First-principles data

Calculations on the (11-20) surface plane of CoAs2O6 (#162) (7.2 Å thick film) with HISS (remark: not the ground state) yield a conduction band minimum below the vacuum level of 4.75 eV.
Calculations on the (11-20) surface plane of Ba2PI (#166) (9.4 Å thick film) with HSE06 yield a conduction band minimum below the vacuum level of 1.53 eV.
Calculations on the (010) surface of Mo2RuTe4 (P-1) (13.9 Å film) with r2SCAN yield a conduction band minimum below the vacuum level of 4.45 eV.
With optB86b-vdW, we obtain for a (001) film of NaSbS2 (about 11 Å thick) a conduction band minimum below the vacuum level of 4.29 eV.
With LDA, we obtain for a sheet of rhombohedral As2Te3 (thickness of 2 layers) a conduction band minimum below the vacuum level of 4.54 eV.
With r2SCAN, we obtain for the (001) surface plane of CuGaOS (#14) (14.7 Å thick film) a conduction band minimum below the vacuum level of 4.01 eV.
With r²SCAN+SOC, we obtain for a sheet of SnI2O6F2 (P21) (2 layers) (remark: doubtful) a conduction band minimum below the vacuum level of 3.49 eV.
Calculations on the (010) surface plane of Tl2HfSe3 (#11) (4.0 Å thick film) with EV93 yield a conduction band minimum below the vacuum level of 2.94 eV.
Calculations on the (001) surface of Li2O (Pnma) (5.8 Å film) with WC yield a conduction band minimum below the vacuum level of 1.12 eV.
With HSE12s, we obtain for the (001) surface of K2Ag2GeS4 (Fddd) (10.4 Å film) a conduction band minimum below the vacuum level of 2.36 eV.
With HSE06, we obtain for the (110) surface plane of Cd3HgS4 (#31) (10.8 Å thick film) a conduction band minimum below the vacuum level of 4.15 eV.
With PBEsol, we obtain for a sheet of CoTeI a conduction band minimum below the vacuum level of 4.15 eV.
Calculations on the (010) surface plane of Sr3SSe2 (#71) (12.3 Å thick film) with HSE06 yield a conduction band minimum below the vacuum level of 1.82 eV.
With PBEsol, we obtain for the (100) surface plane of Cs2AuMnBr6 (#139) (3.9 Å thick film) a conduction band minimum below the vacuum level of 4.86 eV.
With HSE06, we obtain for the (11-20) surface of CdHgTe2 (P3m1) (6.9 Å film) a conduction band minimum below the vacuum level of 3.65 eV.
With PBEsol, we obtain for the Te_S^{×} defect (site 1 of 2) in a sheet of In4S2Se3Te (20 atoms/cell) (remark: doubtful) a conduction band minimum below the vacuum level of 5.43 eV.